Computed values

Formula	Method	Remark	Segregation energy relative to the same defect in bulk TaN (negative = favourable) [eV]
diffusion of the interstitial Cu along the (10-13) twin boundary in WC-type TaN	DFT (PBEsol)	not checked against measurements	-5.32